DFT results

According to GGA-PBEsol, ZnIn2Ga2O7 in P63mc has a V/N of 11.6 Å³ per atom.
According to r²SCAN, ReCuAl2 in P4/mmm has a formation energy of -0.22 eV per atom.
At the anisotropic Eliashberg theory in r²SCAN level, Er4Pt3Ga in Pmm2 shows a Tc within anisotropic Migdal-Eliashberg theory at the r2SCAN level of 0.4 K.
According to r²SCAN+rVV10, BeNbTe in Cmcm has a bulk modulus of 53 GPa.
According to r²SCAN's bands fitted to HSE06's (with spin-orbit coupling), Sn6As7P in C2 (temperature: 900, bands: hse06, carriers: holes, doping: 19) has a band gap used in the calculation (HSE06 with spin-orbit coupling) of 1.16 eV.
According to r²SCAN, SrBe2Si2O7 in Pmn21 has a theoretical band gap Eg of 6.34 eV.
At the r²SCAN+U level, NiO in P-3m1 shows a calculated density of 6.14 g/cm³ and a decomposition energy ΔEd (compound minus competing phases) of 204 meV/atom. In experiments on NiO (Fm-3m), the density is 6.72 g/cm³ (298 K).
According to r²SCAN, GaAlP2 in P3m1 has a rigidity modulus of 53 GPa and a Young's modulus of elasticity of 133 GPa.